Simulation summary

At the rev-vdW-DF2 level, Lu2O2ICl (space group P4mm) shows a ΔE_f of -2.94 eV/atom.
At the r²SCAN level, beta-SrSi2 (space group I41/amd) shows a hyperbolic bandwidth of 0.00 eV, a CIE 1976 a,b chroma of 13, a lightness in CIE L*a*b* colour space of 72, an a* value of 9, a CIE b* of 10 and a lowest plasma energy ħω_p over all polarisations of 2.86 eV.